First-principles data

## Ag5S2Cl (space group C2/m, No. 12)
r2SCAN results
conduction-band effective mass: 0.30 m₀

## Ti5CrMn6 (space group Immm)
r2SCAN results
crystal density: 6.818 g/cm³
average nearest-neighbor distance: 2.494 Å
length of lattice vector a: 4.153 Å
b-axis lattice constant: 5.870 Å
lattice parameter c: 12.41 Å
mean Ti-site bond distance (CN = 8): 2.551 Å